Relaxed structures from a DFT study of a Ga vacancy near the interface of pseudomorphic Al0.25Ga0.75N on GaN(0001)

They can include metastable forms and reference structures, such as a clean host or a free molecule. Learned potentials proposed many of the starting structures, and made any amorphous part.

A periodic cell (Al20Ga139N160, charge +1), relaxed in r2SCAN:
319
Lattice="12.7344 0 0 0 11.0283 0 0 0 25.7721" pbc="T T T"
N 3.222 1.835 0.646
N 0.027 1.827 0.746
N 6.396 1.832 0.709
N 9.566 1.832 0.666
N 1.62 4.594 0.7
N 4.804 4.587 0.705
N 7.982 4.582 0.716
N 11.157 4.587 0.711
N 0.018 7.337 0.664
N 3.206 7.343 0.703
N 6.389 7.343 0.664
N 9.57 7.34 0.715
N 1.616 10.083 0.691
N 4.796 10.1 0.7
N 7.982 10.101 0.714
N 11.156 10.086 0.703
Ga 1.671 0.885 1.28
Ga 4.803 0.911 1.333
Ga 7.981 0.911 1.343
Ga 11.131 0.89 1.282
Ga 0.027 3.703 1.293
Ga 3.214 3.664 1.329
Ga 6.388 3.666 1.349
Ga 9.569 3.66 1.343
Ga 1.613 6.436 1.333
Ga 4.802 6.427 1.333
Ga 7.97 6.424 1.336
Ga 11.166 6.428 1.339
Ga 0.023 9.169 1.329
Ga 3.212 9.177 1.342
Ga 6.385 9.175 1.333
Ga 9.563 9.173 1.347
N 1.664 0.888 3.26
N 4.811 0.908 3.274
N 8.007 0.91 3.306
N 11.169 0.892 3.293
N 9.588 3.65 3.311
N 0.037 3.671 3.299
N 3.211 3.674 3.272
N 6.397 3.663 3.302
N 1.613 6.427 3.291
N 4.802 6.429 3.287
N 7.98 6.415 3.295
N 11.17 6.401 3.304
N 0.015 9.171 3.275
N 3.21 9.184 3.281
N 6.394 9.178 3.289
N 9.574 9.171 3.304
Ga 0.066 1.804 3.495
Ga 6.391 1.823 3.934
Ga 1.646 4.594 3.919
Ga 4.802 4.591 3.93
Ga 7.985 4.578 3.934
Ga 11.173 4.569 3.945
Ga 0.025 7.341 3.933
Ga 6.389 7.344 3.93
Ga 9.572 7.326 3.924
Ga 3.212 7.356 3.929
Ga 4.796 10.105 3.92
Ga 7.979 10.094 3.929
Ga 11.173 10.071 3.923
Ga 3.231 1.839 3.981
Ga 9.59 1.821 3.953
Ga 1.614 10.087 3.972
N 3.319 1.916 5.842
N 1.574 9.999 5.842
N 6.442 1.824 5.887
N 9.688 1.794 5.922
N 11.229 4.497 5.916
N 1.642 4.601 5.879
N 4.832 4.63 5.882
N 8.017 4.565 5.894
N 9.576 7.307 5.886
N 12.732 7.303 5.887
N 3.219 7.354 5.884
N 6.403 7.355 5.886
N 4.799 10.107 5.874
N 7.987 10.092 5.889
N 11.154 10.06 5.883
Ga 4.76 0.929 6.481
Ga 7.992 0.895 6.527
Ga 3.244 3.654 6.487
Ga 6.389 3.663 6.509
Ga 4.801 6.449 6.516
Ga 7.969 6.41 6.522
Ga 11.164 6.403 6.529
Ga 1.63 6.466 6.511
Ga 9.546 9.14 6.526
Ga 0.045 9.169 6.497
Ga 3.163 9.244 6.483
Ga 6.37 9.193 6.516
Ga 9.593 3.642 6.552
Ga 11.125 0.739 6.682
Ga 0.136 3.79 6.663
N 0.765 1.331 7.171
N 1.411 1.001 8.236
N 4.727 0.932 8.457
N 7.92 0.92 8.481
N 3.166 3.736 8.456
N 6.35 3.685 8.473
N 9.535 3.677 8.502
N 7.942 6.437 8.479
N 11.116 6.443 8.482
N 1.577 6.456 8.472
N 4.762 6.463 8.476
N 3.145 9.235 8.463
N 6.342 9.205 8.475
N 9.522 9.192 8.483
N 12.671 9.181 8.464
N 11.055 0.912 8.577
N 12.701 3.739 8.563
Ga 3.166 1.911 9.022
Ga 6.322 1.847 9.104
Ga 4.77 4.627 9.106
Ga 7.931 4.605 9.121
Ga 3.171 7.385 9.102
Ga 6.352 7.37 9.113
Ga 9.521 7.356 9.125
Ga 12.713 7.352 9.117
Ga 1.516 10.084 9.051
Ga 4.747 10.129 9.101
Ga 7.926 10.112 9.123
Ga 9.455 1.854 9.165
Ga 12.512 1.96 9.228
Ga 1.612 4.646 9.156
Ga 11.079 4.647 9.164
Ga 11.105 10.07 9.169
N 3.134 1.847 10.992
N 1.556 10.142 11.015
N 6.337 1.846 11.061
N 9.516 1.851 11.099
N 12.7 1.853 11.104
N 1.577 4.617 11.09
N 4.752 4.609 11.062
N 7.94 4.606 11.075
N 11.113 4.612 11.102
N 3.163 7.369 11.059
N 6.349 7.364 11.065
N 9.53 7.358 11.077
N 12.715 7.364 11.067
N 4.755 10.124 11.057
N 7.934 10.12 11.076
N 11.117 10.112 11.101
Ga 1.579 0.928 11.705
Ga 4.737 0.933 11.683
Ga 7.918 0.925 11.728
Ga 11.092 0.915 11.747
Ga 3.169 3.679 11.701
Ga 6.343 3.686 11.699
Ga 9.519 3.69 11.741
Ga 12.717 3.716 11.734
Ga 4.756 6.448 11.707
Ga 7.933 6.443 11.718
Ga 1.578 6.46 11.722
Ga 11.123 6.457 11.733
Ga 3.158 9.212 11.677
Ga 6.34 9.199 11.711
Ga 9.515 9.192 11.721
Ga 12.72 9.2 11.715
N 4.718 0.95 13.646
N 6.35 3.684 13.643
N 3.16 9.204 13.625
N 1.605 0.947 13.655
N 7.967 0.944 13.678
N 11.092 0.944 13.685
N 3.168 3.643 13.656
N 9.533 3.65 13.687
N 12.718 3.687 13.661
N 1.546 6.462 13.673
N 4.788 6.461 13.664
N 7.911 6.459 13.673
N 11.159 6.463 13.682
N 6.347 9.164 13.667
N 9.531 9.197 13.658
N 12.722 9.165 13.667
Al 3.167 1.846 14.273
Ga 6.342 1.847 14.286
Al 9.528 1.846 14.29
Ga 12.72 1.846 14.297
Ga 1.583 4.605 14.293
Ga 4.759 4.604 14.284
Ga 7.937 4.604 14.297
Ga 11.125 4.607 14.305
Ga 3.171 7.367 14.284
Al 6.349 7.361 14.275
Ga 9.532 7.359 14.301
Al 12.722 7.362 14.284
Ga 1.578 10.119 14.29
Ga 4.754 10.121 14.277
Ga 7.937 10.116 14.297
Ga 11.126 10.111 14.299
N 3.172 1.843 16.163
N 9.54 1.842 16.176
N 6.354 1.878 16.239
N 12.726 1.878 16.245
N 1.554 4.583 16.242
N 4.795 4.582 16.237
N 7.917 4.582 16.247
N 3.175 7.396 16.237
N 6.357 7.357 16.166
N 9.541 7.392 16.25
N 12.726 7.359 16.172
N 1.613 10.099 16.24
N 4.733 10.098 16.232
N 7.979 10.096 16.247
N 11.103 10.095 16.247
N 11.165 4.583 16.252
Ga 4.758 0.927 16.847
Ga 3.176 3.673 16.85
Al 6.356 3.68 16.844
Al 12.727 3.681 16.849
Ga 1.58 6.443 16.849
Ga 4.772 6.442 16.846
Al 3.176 9.197 16.843
Ga 6.355 9.188 16.847
Al 9.541 9.194 16.85
Ga 1.59 0.928 16.853
Ga 7.952 0.927 16.852
Ga 11.127 0.927 16.855
Ga 9.54 3.674 16.856
Ga 7.941 6.442 16.853
Ga 11.141 6.443 16.856
Ga 12.727 9.189 16.854
N 6.365 3.677 18.733
N 12.733 3.677 18.738
N 3.181 9.193 18.732
N 9.549 9.192 18.738
N 1.623 0.94 18.805
N 4.74 0.939 18.801
N 7.99 0.94 18.806
N 11.109 0.939 18.808
N 3.182 3.639 18.804
N 9.549 3.639 18.809
N 1.558 6.453 18.803
N 4.807 6.454 18.8
N 7.924 6.453 18.806
N 11.174 6.454 18.808
N 6.364 9.153 18.801
N 12.733 9.154 18.807
Ga -0.001 1.846 19.413
Al 3.183 1.839 19.409
Ga 6.365 1.846 19.409
Al 9.55 1.839 19.411
Ga 1.585 4.593 19.41
Ga 4.781 4.594 19.408
Ga 7.951 4.593 19.41
Ga 11.148 4.593 19.413
Al 0 7.353 19.408
Ga 3.184 7.36 19.406
Al 6.366 7.353 19.407
Ga 9.549 7.36 19.412
Ga 1.598 10.107 19.41
Ga 4.769 10.107 19.407
Ga 7.962 10.107 19.409
Ga 11.135 10.107 19.413
N 3.19 1.835 21.297
N 9.558 1.835 21.301
N 0.006 7.349 21.296
N 6.374 7.35 21.296
N 0.006 1.873 21.372
N 6.374 1.874 21.364
N 1.564 4.573 21.368
N 4.816 4.574 21.364
N 7.932 4.574 21.367
N 11.182 4.573 21.371
N 3.191 7.387 21.362
N 9.556 7.387 21.368
N 1.631 10.088 21.367
N 4.75 10.088 21.363
N 7.997 10.088 21.366
N 11.115 10.089 21.371
Ga 1.606 0.92 21.97
Ga 4.779 0.919 21.965
Ga 7.971 0.919 21.969
Ga 11.143 0.92 21.973
Al 0.007 3.673 21.974
Ga 3.193 3.668 21.965
Al 6.375 3.673 21.97
Ga 9.556 3.666 21.969
Ga 1.593 6.436 21.966
Ga 4.79 6.435 21.968
Ga 7.958 6.434 21.971
Ga 11.155 6.435 21.969
Ga 0.007 9.178 21.966
Al 3.193 9.186 21.965
Ga 6.374 9.179 21.969
Al 9.555 9.186 21.971
N 1.642 0.933 23.932
N 4.76 0.932 23.92
N 8.009 0.932 23.926
N 11.124 0.933 23.939
N 3.201 3.633 23.921
N 9.563 3.63 23.928
N 0.014 3.668 23.874
N 6.383 3.67 23.863
N 1.571 6.449 23.922
N 4.826 6.448 23.923
N 7.938 6.445 23.929
N 11.189 6.447 23.928
N 0.012 9.14 23.923
N 6.383 9.143 23.925
N 3.201 9.182 23.856
N 9.561 9.181 23.864
Ga 0.018 1.834 24.528
Al 3.209 1.835 24.523
Ga 6.384 1.836 24.527
Al 9.56 1.833 24.532
Ga 1.611 4.592 24.516
Ga 4.798 4.589 24.525
Ga 7.968 4.586 24.531
Ga 11.154 4.589 24.521
Al 0.014 7.342 24.535
Al 6.382 7.346 24.537
Ga 9.563 7.348 24.53
Ga 3.201 7.35 24.523
Ga 1.612 10.091 24.512
Ga 4.788 10.101 24.523
Ga 7.975 10.101 24.529
Ga 11.151 10.091 24.517

A periodic cell (Al20Ga139N160, charge +1), relaxed in r2SCAN:
319
Lattice="12.7344 0 0 0 11.0283 0 0 0 25.7721" pbc="T T T"
N 3.178 1.839 0.665
N 6.361 1.841 0.714
N 9.544 1.839 0.666
N 12.729 1.841 0.709
N 1.587 4.598 0.709
N 4.773 4.595 0.715
N 7.953 4.593 0.715
N 11.139 4.595 0.712
N 3.179 7.356 0.713
N 6.362 7.352 0.669
N 9.546 7.353 0.712
N 12.73 7.352 0.666
N 1.588 10.11 0.71
N 4.77 10.109 0.71
N 7.955 10.108 0.712
N 11.133 10.107 0.704
Ga 1.591 0.923 1.327
Ga 4.764 0.922 1.331
Ga 7.958 0.921 1.333
Ga 11.131 0.918 1.325
Ga 3.178 3.672 1.331
Ga 6.362 3.677 1.348
Ga 9.547 3.67 1.334
Ga 12.732 3.678 1.339
Ga 1.582 6.439 1.335
Ga 4.775 6.438 1.336
Ga 7.949 6.436 1.334
Ga 11.144 6.437 1.333
Ga 3.179 9.194 1.341
Ga 6.362 9.185 1.334
Ga 9.545 9.189 1.343
Ga 12.726 9.186 1.327
N 1.584 0.922 3.292
N 4.766 0.918 3.289
N 7.953 0.92 3.294
N 11.13 0.914 3.28
N 0 3.682 3.29
N 3.175 3.676 3.289
N 6.36 3.676 3.304
N 9.548 3.673 3.295
N 1.586 6.44 3.296
N 4.77 6.436 3.296
N 7.951 6.432 3.294
N 11.141 6.434 3.293
N 3.181 9.195 3.294
N 6.36 9.188 3.294
N 9.542 9.187 3.3
N 12.723 9.19 3.281
Ga 6.356 1.837 3.93
Ga 9.547 1.836 3.93
Ga 12.724 1.836 3.935
Ga 1.589 4.6 3.928
Ga 4.765 4.595 3.932
Ga 7.955 4.594 3.929
Ga 11.142 4.593 3.928
Ga 9.544 7.349 3.928
Ga 3.177 7.36 3.933
Ga 6.362 7.352 3.933
Ga 12.729 7.359 3.933
Ga 1.579 10.116 3.941
Ga 4.771 10.111 3.932
Ga 7.951 10.108 3.929
Ga 11.134 10.108 3.924
Ga 3.166 1.836 3.951
N 3.341 1.932 5.844
N 12.57 1.927 5.826
N 1.585 9.937 5.833
N 6.377 1.839 5.888
N 9.534 1.835 5.886
N 1.597 4.609 5.888
N 4.783 4.617 5.89
N 7.96 4.593 5.887
N 11.142 4.599 5.886
N 9.545 7.346 5.886
N 12.724 7.343 5.889
N 3.189 7.358 5.89
N 6.371 7.353 5.889
N 4.784 10.11 5.89
N 7.957 10.105 5.886
N 11.132 10.103 5.884
Ga 4.767 0.906 6.544
Ga 7.959 0.903 6.536
Ga 11.151 0.902 6.534
Ga 0.024 3.675 6.537
Ga 3.179 3.684 6.54
Ga 6.368 3.677 6.529
Ga 9.555 3.672 6.526
Ga 1.594 6.447 6.528
Ga 4.784 6.447 6.537
Ga 7.959 6.43 6.529
Ga 11.136 6.438 6.534
Ga 3.189 9.219 6.541
Ga 6.37 9.189 6.53
Ga 9.546 9.185 6.528
Ga 12.726 9.203 6.536
N 4.789 0.917 8.489
N 7.962 0.916 8.482
N 11.138 0.916 8.481
N 0.003 3.687 8.484
N 3.191 3.689 8.486
N 6.37 3.677 8.482
N 9.553 3.676 8.477
N 1.594 6.437 8.481
N 4.78 6.438 8.483
N 7.96 6.433 8.48
N 11.14 6.435 8.481
N 3.193 9.188 8.489
N 6.37 9.191 8.482
N 9.551 9.19 8.482
N 12.73 9.187 8.483
N 1.604 0.922 8.671
Ga 3.198 1.847 9.102
Ga 6.375 1.84 9.125
Ga 9.551 1.839 9.119
Ga 12.73 1.842 9.092
Ga 1.596 4.601 9.124
Ga 4.782 4.602 9.124
Ga 7.963 4.597 9.121
Ga 11.14 4.598 9.121
Ga 0 7.351 9.121
Ga 3.187 7.35 9.125
Ga 6.372 7.355 9.123
Ga 9.55 7.352 9.124
Ga 1.592 10.103 9.101
Ga 4.781 10.11 9.129
Ga 7.96 10.108 9.126
Ga 11.143 10.109 9.124
N 3.197 1.845 11.079
N 6.374 1.837 11.076
N 9.552 1.839 11.068
N 12.731 1.84 11.074
N 1.598 4.6 11.076
N 4.78 4.6 11.076
N 7.965 4.597 11.073
N 11.141 4.598 11.073
N 3.188 7.349 11.076
N 0.001 7.351 11.069
N 6.372 7.354 11.071
N 9.552 7.35 11.075
N 1.593 10.102 11.08
N 4.783 10.111 11.08
N 7.96 10.111 11.076
N 11.145 10.11 11.075
Ga 1.597 0.921 11.698
Ga 4.785 0.92 11.718
Ga 7.965 0.92 11.718
Ga 11.14 0.919 11.713
Ga 0.002 3.682 11.701
Ga 3.189 3.683 11.716
Ga 6.372 3.678 11.707
Ga 9.553 3.675 11.716
Ga 1.593 6.438 11.717
Ga 4.782 6.436 11.718
Ga 7.96 6.433 11.718
Ga 11.144 6.435 11.717
Ga 3.19 9.188 11.705
Ga 6.373 9.188 11.72
Ga 9.551 9.189 11.707
Ga 12.732 9.185 11.715
N 0.001 3.676 13.647
N 6.369 3.677 13.65
N 1.624 0.938 13.663
N 4.748 0.937 13.674
N 7.992 0.938 13.673
N 11.114 0.938 13.67
N 3.186 3.642 13.673
N 9.552 3.641 13.672
N 1.562 6.452 13.673
N 4.808 6.452 13.674
N 7.93 6.451 13.673
N 11.175 6.451 13.672
N 0.001 9.155 13.672
N 3.185 9.191 13.65
N 6.369 9.155 13.675
N 9.552 9.191 13.65
Ga 0.003 1.838 14.288
Al 3.185 1.839 14.274
Ga 6.371 1.84 14.293
Al 9.552 1.84 14.278
Ga 1.593 4.596 14.29
Ga 4.779 4.597 14.293
Ga 7.961 4.596 14.293
Ga 11.143 4.596 14.291
Al 0.001 7.352 14.278
Ga 3.185 7.352 14.292
Al 6.37 7.353 14.28
Ga 9.552 7.353 14.293
Ga 1.593 10.111 14.289
Ga 4.778 10.109 14.292
Ga 7.961 10.11 14.293
Ga 11.143 10.109 14.291
N 3.184 1.838 16.168
N 9.552 1.838 16.17
N 0.001 1.874 16.242
N 6.368 1.874 16.246
N 1.561 4.577 16.244
N 4.806 4.578 16.246
N 7.929 4.577 16.246
N 11.174 4.577 16.244
N 0 7.353 16.17
N 3.184 7.389 16.245
N 6.368 7.353 16.172
N 9.551 7.388 16.246
N 1.623 10.093 16.243
N 4.744 10.092 16.245
N 7.99 10.092 16.246
N 11.112 10.092 16.244
Al 0 3.676 16.845
Al 6.368 3.677 16.847
Al 3.183 9.191 16.846
Al 9.55 9.19 16.847
Ga 1.598 0.923 16.85
Ga 4.769 0.923 16.851
Ga 7.966 0.923 16.851
Ga 11.137 0.923 16.851
Ga 3.184 3.669 16.85
Ga 9.551 3.669 16.851
Ga 1.585 6.438 16.85
Ga 4.782 6.438 16.852
Ga 7.953 6.437 16.852
Ga 11.149 6.437 16.851
Ga 0 9.184 16.85
Ga 6.368 9.183 16.852
N 6.366 3.677 18.738
N 12.733 3.676 18.736
N 3.182 9.191 18.737
N 9.549 9.191 18.737
N 1.623 0.939 18.806
N 4.741 0.939 18.806
N 7.99 0.939 18.806
N 11.108 0.939 18.806
N 3.182 3.638 18.806
N 9.549 3.639 18.806
N 1.558 6.452 18.806
N 4.807 6.453 18.807
N 7.925 6.452 18.807
N 11.174 6.452 18.806
N 6.365 9.153 18.807
N 12.733 9.153 18.806
Al 3.182 1.839 19.409
Ga 6.366 1.845 19.411
Al 9.549 1.839 19.41
Ga 12.733 1.845 19.41
Ga 1.585 4.592 19.41
Ga 4.78 4.592 19.411
Ga 7.952 4.592 19.411
Ga 11.147 4.592 19.411
Ga 3.182 7.359 19.41
Al 6.366 7.352 19.41
Ga 9.549 7.359 19.411
Al 12.733 7.352 19.409
Ga 1.596 10.106 19.41
Ga 4.768 10.106 19.411
Ga 7.963 10.107 19.411
Ga 11.135 10.106 19.411
N 3.181 1.839 21.299
N 9.548 1.839 21.299
N 6.364 7.352 21.3
N 12.732 7.352 21.298
N 6.364 1.877 21.369
N 12.732 1.877 21.368
N 1.556 4.577 21.368
N 4.806 4.577 21.369
N 7.923 4.576 21.369
N 11.173 4.577 21.369
N 3.181 7.391 21.369
N 9.548 7.39 21.369
N 1.622 10.091 21.368
N 4.74 10.091 21.369
N 7.989 10.091 21.369
N 11.107 10.091 21.369
Ga 1.595 0.923 21.969
Ga 4.766 0.923 21.97
Ga 7.962 0.923 21.971
Ga 11.133 0.923 21.97
Ga 3.181 3.669 21.97
Al 6.364 3.677 21.972
Ga 9.548 3.669 21.971
Al 12.731 3.677 21.971
Ga 1.582 6.438 21.97
Ga 4.779 6.437 21.971
Ga 7.95 6.437 21.972
Ga 11.146 6.437 21.97
Al 3.18 9.191 21.971
Ga 6.364 9.183 21.971
Al 9.547 9.19 21.971
Ga 12.731 9.183 21.969
N 1.622 0.94 23.927
N 4.736 0.94 23.929
N 7.988 0.94 23.93
N 11.103 0.94 23.928
N 3.18 3.637 23.929
N 9.546 3.637 23.929
N 6.362 3.677 23.868
N 12.73 3.677 23.866
N 1.553 6.454 23.928
N 4.806 6.454 23.93
N 7.92 6.453 23.93
N 11.173 6.454 23.929
N 3.179 9.191 23.866
N 6.363 9.15 23.93
N 9.545 9.19 23.865
N 12.73 9.15 23.928
Al 3.179 1.839 24.535
Ga 6.362 1.843 24.528
Al 9.546 1.839 24.536
Ga 12.73 1.843 24.524
Ga 1.584 4.595 24.526
Ga 4.775 4.594 24.529
Ga 7.951 4.593 24.529
Ga 11.141 4.594 24.527
Ga 3.179 7.357 24.528
Al 6.363 7.353 24.539
Ga 9.546 7.356 24.528
Al 12.73 7.352 24.536
Ga 1.59 10.108 24.524
Ga 4.768 10.108 24.526
Ga 7.958 10.107 24.528
Ga 11.133 10.107 24.523

A periodic cell (Al20Ga139N160, charge +1), relaxed in r2SCAN:
319
Lattice="12.7344 0 0 0 11.0283 0 0 0 25.7721" pbc="T T T"
N 9.544 1.854 0.649
N 3.175 1.842 0.674
N 6.367 1.846 0.722
N -0.001 1.855 0.693
N 1.589 4.606 0.703
N 4.772 4.602 0.713
N 7.947 4.604 0.704
N 11.142 4.616 0.69
N 0.004 7.362 0.658
N 3.18 7.365 0.714
N 6.363 7.362 0.669
N 9.543 7.363 0.703
N 1.592 10.127 0.715
N 4.772 10.115 0.713
N 7.958 10.124 0.719
N 11.138 10.095 0.679
Ga 1.582 0.938 1.342
Ga 4.765 0.927 1.333
Ga 7.971 0.938 1.334
Ga 11.136 0.911 1.258
Ga 3.177 3.678 1.329
Ga 6.362 3.686 1.343
Ga 9.552 3.694 1.302
Ga 12.727 3.696 1.319
Ga 1.585 6.444 1.332
Ga 4.775 6.444 1.333
Ga 7.95 6.443 1.327
Ga 11.147 6.456 1.317
Ga 0.001 9.193 1.322
Ga 3.179 9.202 1.345
Ga 6.364 9.193 1.333
Ga 9.549 9.196 1.332
N 11.134 0.874 3.186
N 4.771 0.922 3.291
N 1.547 0.953 3.329
N 7.993 0.95 3.329
N 3.172 3.682 3.284
N 6.36 3.682 3.304
N 9.56 3.708 3.257
N 12.715 3.703 3.271
N 1.588 6.439 3.294
N 4.772 6.441 3.295
N 7.954 6.436 3.291
N 11.143 6.473 3.272
N 0.003 9.198 3.279
N 3.18 9.204 3.299
N 6.372 9.198 3.298
N 9.544 9.195 3.293
Ga 9.632 1.867 3.84
Ga 3.165 1.843 3.95
Ga 6.364 1.844 3.914
Ga 12.642 1.858 3.86
Ga 1.579 4.594 3.916
Ga 4.76 4.597 3.93
Ga 7.961 4.594 3.912
Ga 11.14 4.648 3.913
Ga 0.005 7.37 3.926
Ga 3.177 7.363 3.929
Ga 6.365 7.352 3.923
Ga 9.544 7.36 3.918
Ga 4.773 10.114 3.927
Ga 7.965 10.121 3.908
Ga 11.145 10.103 3.898
Ga 1.584 10.135 3.952
N 10.245 2.086 5.712
N 11.929 2.105 5.7
N 3.312 1.915 5.835
N 1.602 9.967 5.846
N 6.397 1.84 5.882
N 1.551 4.557 5.88
N 4.769 4.59 5.889
N 7.978 4.56 5.878
N 11.135 4.767 5.867
N 3.188 7.331 5.888
N 6.372 7.329 5.884
N 0.016 7.356 5.883
N 9.522 7.367 5.88
N 11.147 10.028 5.874
N 4.79 10.098 5.89
N 7.969 10.097 5.881
Ga 4.721 0.902 6.532
Ga 3.15 3.657 6.537
Ga 6.367 3.681 6.529
Ga 9.631 3.773 6.516
Ga 12.638 3.754 6.52
Ga 1.589 6.415 6.519
Ga 4.772 6.424 6.531
Ga 7.963 6.414 6.522
Ga 11.137 6.526 6.541
Ga 6.347 9.146 6.53
Ga 0.04 9.176 6.545
Ga 3.184 9.197 6.535
Ga 9.542 9.162 6.544
Ga 7.73 0.769 6.63
Ga 11.201 0.683 6.689
N 4.79 0.908 8.48
N 7.967 0.91 8.493
N 3.183 3.675 8.483
N 6.369 3.67 8.48
N 9.559 3.669 8.461
N 12.717 3.669 8.465
N 1.591 6.419 8.475
N 4.78 6.427 8.48
N 7.962 6.421 8.475
N 11.14 6.443 8.492
N 0 9.174 8.493
N 3.193 9.175 8.487
N 6.377 9.183 8.48
N 9.554 9.181 8.495
N 1.59 0.908 8.641
N 11.145 0.873 8.556
Ga 0.017 1.837 9.12
Ga 3.18 1.828 9.094
Ga 6.35 1.848 9.142
Ga 9.563 1.846 9.126
Ga 1.589 4.583 9.116
Ga 4.77 4.592 9.122
Ga 7.962 4.587 9.12
Ga 11.142 4.603 9.129
Ga 0.01 7.339 9.132
Ga 3.183 7.339 9.121
Ga 6.369 7.338 9.123
Ga 9.546 7.337 9.138
Ga 1.598 10.104 9.107
Ga 4.777 10.1 9.127
Ga 7.966 10.078 9.154
Ga 11.153 10.057 9.185
N 3.195 1.835 11.072
N 6.372 1.829 11.079
N 9.55 1.833 11.066
N 12.727 1.837 11.087
N 1.591 4.588 11.069
N 4.777 4.591 11.072
N 7.964 4.588 11.07
N 11.138 4.593 11.075
N 0.002 7.341 11.078
N 3.186 7.338 11.073
N 6.371 7.346 11.07
N 9.548 7.343 11.084
N 1.592 10.092 11.085
N 4.783 10.102 11.076
N 7.96 10.104 11.088
N 11.146 10.092 11.112
Ga 1.597 0.912 11.701
Ga 4.775 0.911 11.72
Ga 7.963 0.916 11.727
Ga 11.141 0.913 11.725
Ga 0 3.675 11.712
Ga 3.185 3.67 11.713
Ga 6.368 3.674 11.71
Ga 9.551 3.67 11.723
Ga 1.594 6.424 11.72
Ga 4.778 6.427 11.718
Ga 7.956 6.424 11.723
Ga 11.145 6.429 11.725
Ga 0.01 9.173 11.735
Ga 3.187 9.178 11.707
Ga 6.365 9.178 11.726
Ga 9.548 9.176 11.732
N 6.368 3.672 13.65
N 1.624 0.932 13.666
N 4.747 0.931 13.674
N 7.991 0.933 13.677
N 11.111 0.932 13.677
N 3.184 3.637 13.67
N 9.551 3.635 13.674
N 0 3.673 13.653
N 1.562 6.445 13.674
N 4.808 6.446 13.672
N 7.928 6.444 13.676
N 11.173 6.447 13.678
N 0.003 9.148 13.685
N 6.368 9.149 13.677
N 3.186 9.184 13.651
N 9.549 9.184 13.665
Ga 0.003 1.833 14.292
Al 3.183 1.834 14.276
Ga 6.367 1.835 14.296
Al 9.551 1.835 14.285
Ga 1.593 4.59 14.295
Ga 4.776 4.591 14.293
Ga 7.958 4.59 14.297
Ga 11.142 4.591 14.297
Al 0.002 7.345 14.286
Ga 3.185 7.347 14.294
Al 6.367 7.346 14.284
Ga 9.55 7.345 14.301
Ga 1.596 10.107 14.294
Ga 4.776 10.104 14.296
Ga 7.957 10.105 14.301
Ga 11.144 10.104 14.299
N 3.184 1.836 16.168
N 9.551 1.836 16.174
N 0.001 1.871 16.245
N 6.367 1.872 16.247
N 1.562 4.574 16.246
N 4.806 4.575 16.245
N 7.928 4.575 16.248
N 11.173 4.575 16.248
N 0.001 7.349 16.174
N 3.184 7.386 16.246
N 6.367 7.35 16.173
N 1.624 10.09 16.246
N 4.745 10.089 16.247
N 11.112 10.09 16.249
N 9.55 7.385 16.251
N 7.989 10.09 16.251
Al 0 3.674 16.848
Al 6.366 3.675 16.849
Al 3.184 9.188 16.848
Al 9.55 9.188 16.85
Ga 1.599 0.922 16.852
Ga 4.768 0.921 16.852
Ga 7.964 0.922 16.855
Ga 11.137 0.921 16.854
Ga 3.184 3.666 16.852
Ga 9.55 3.667 16.855
Ga 1.587 6.434 16.853
Ga 4.781 6.435 16.854
Ga 7.951 6.434 16.855
Ga 11.149 6.435 16.855
Ga 0.001 9.181 16.852
Ga 6.366 9.181 16.855
N 0 3.677 18.737
N 6.365 3.677 18.738
N 3.184 9.191 18.738
N 9.549 9.191 18.739
N 1.625 0.94 18.806
N 4.742 0.938 18.806
N 7.99 0.94 18.808
N 11.109 0.939 18.807
N 3.184 3.638 18.806
N 9.549 3.639 18.808
N 1.559 6.452 18.806
N 4.808 6.452 18.807
N 7.924 6.453 18.808
N 11.175 6.453 18.807
N 0 9.153 18.806
N 6.365 9.153 18.808
Ga 0 1.846 19.41
Al 3.184 1.839 19.41
Ga 6.365 1.846 19.412
Al 9.55 1.839 19.41
Ga 1.587 4.592 19.41
Ga 4.78 4.593 19.413
Ga 7.951 4.593 19.412
Ga 11.148 4.593 19.41
Al 0 7.353 19.408
Ga 3.184 7.36 19.412
Al 6.365 7.354 19.412
Ga 9.549 7.36 19.41
Ga 1.598 10.107 19.409
Ga 4.769 10.107 19.414
Ga 7.963 10.107 19.411
Ga 11.136 10.107 19.41
N 3.184 1.842 21.299
N 9.548 1.841 21.298
N 0.001 7.356 21.295
N 6.364 7.357 21.3
N 0 1.88 21.366
N 6.364 1.88 21.369
N 1.56 4.58 21.366
N 4.806 4.58 21.37
N 7.922 4.58 21.368
N 11.174 4.581 21.366
N 3.184 7.395 21.369
N 9.548 7.393 21.366
N 1.626 10.095 21.366
N 4.741 10.095 21.372
N 7.988 10.095 21.367
N 11.108 10.093 21.368
Ga 1.599 0.926 21.966
Ga 4.767 0.927 21.974
Ga 7.962 0.926 21.968
Ga 11.135 0.927 21.965
Al -0.001 3.681 21.965
Ga 3.183 3.672 21.971
Al 6.364 3.679 21.972
Ga 9.548 3.674 21.965
Ga 1.585 6.441 21.967
Ga 4.78 6.441 21.972
Ga 7.949 6.441 21.968
Ga 11.148 6.443 21.964
Ga 0.002 9.186 21.964
Al 3.182 9.194 21.973
Ga 6.365 9.187 21.973
Al 9.546 9.194 21.966
N 1.627 0.946 23.923
N 4.738 0.946 23.934
N 7.988 0.945 23.926
N 11.105 0.945 23.924
N 3.182 3.64 23.93
N 9.547 3.646 23.922
N -0.001 3.686 23.857
N 6.362 3.68 23.867
N 1.557 6.46 23.924
N 4.807 6.459 23.931
N 7.919 6.46 23.926
N 11.176 6.466 23.921
N 0.005 9.156 23.92
N 3.181 9.197 23.868
N 6.365 9.157 23.932
N 9.542 9.196 23.858
Al 3.18 1.843 24.54
Ga 6.365 1.847 24.532
Al 9.545 1.848 24.522
Ga 0.003 1.852 24.511
Ga 1.588 4.601 24.521
Ga 4.776 4.599 24.528
Ga 7.949 4.601 24.52
Ga 11.145 4.605 24.511
Al 0.002 7.36 24.529
Ga 3.181 7.364 24.529
Al 6.364 7.359 24.538
Ga 9.546 7.363 24.52
Ga 1.594 10.118 24.527
Ga 4.769 10.113 24.529
Ga 7.96 10.116 24.528
Ga 11.137 10.104 24.504
